[RPBE] germanium telluride (space group #160), polar rhombohedral structure, in hydrostatic tension: hydrostatic stress σ_h (tension positive) at 0.8% average linear strain = 0.37 GPa, hydrostatic stress σ_h (tension positive) at 2% average linear strain = 0.79 GPa, hydrostatic stress σ_h (tension positive) at 2.5% average linear strain = 0.84 GPa, hydrostatic stress σ_h (tension positive) at 3% average linear strain = 0.91 GPa, hydrostatic stress σ_h (tension positive) at 3.2% average linear strain = 0.88 GPa, hydrostatic stress σ_h (tension positive) at 3.5% average linear strain = 0.84 GPa